Simulation summary

perovskite SrZrO3:Sn (4 Sn_Zr per 8 f.u.) (one quasi-random cell, stress-free, space group P-1) was studied in r2SCAN+rVV10 (remark: not checked against measurements), where its relative contribution of O orbitals to the VB edge equals 0.95, its CBM O fraction equals 0.43, its CBM Sn fraction equals 0.37, its CBM Zr fraction equals 0.14 and its CBM Sr fraction equals 0.06. perovskite BaTiO3:Ca,Zr (2 Ca_Ba + 2 Zr_Ti per 8 f.u.) (one quasi-random cell, stress-free, space group Cm) was studied in r2SCAN+rVV10 (remark: not checked against measurements; its symmetry isn't settled), where its relative contribution of O orbitals to the VB edge equals 0.99, its CBM Ti fraction equals 0.83, its CBM Zr fraction equals 0.09 and its CBM O fraction equals 0.05.